First-principles data

- orthorhombic SnSiO$_{4}$ (Cmmm), (001) plane strained biaxially by +1.5%, remaining dimensions unchanged: rigid-ion Morse (force field) strain energy 8.286 meV per atom, mean in-plane normal stress in the tension-positive convention 8.462 GPa
- ilmenite TiFeO$_{3}$, (0001) plane strained biaxially by +2.4%, remaining dimensions unchanged: PBE density of states within about 0.2 eV of the Fermi energy 0.482 states/eV per atom, spin polarization near E$_{F}$ -100 %, max. atomic spin moment m$_{s}$ 3.603 Bohr magnetons, strain energy 15.84 meV per atom, mean in-plane normal stress in the tension-positive convention 9.906 GPa; vs measured: unstrained TiFeO3 (R-3): ordered moment = 4 μB (for Fe, approximate, neutron diffraction)